formula & case & functional & remark & ΔE_elec of reaction [eV] & reaction free energy at 200 °C with each gas at 1 bar [eV] & reaction free energy at 300 °C with each gas at 1 bar [eV] & reaction free energy at 400 °C with each gas at 1 bar [eV] \\
\hline
the reaction Ru(Me-amd)2(CO)2(g) + 10 H2O(g) → Ru(s) + 6 CO2(g) + 4 HCN(g) + 17 H2(g) & Me-amd: N,N'-dimethylacetamidinate & r²SCAN+rVV10//rev-vdW-DF2 & this method missed its lab check, putting depositions too far uphill & 13.37 & 0.72 & -1.19 & -3.14 \\
reaction 2 AlH3(N(CH3)3)(g) + MoI4(g) → Mo(s) + 2 AlHI2(g) + 2 N(CH3)3(g) + 2 H2(g) & - & r²SCAN+rVV10//rev-vdW-DF2 & this method missed its lab check, putting depositions too far uphill & -1.49 & -3.55 & -3.94 & -4.33 \\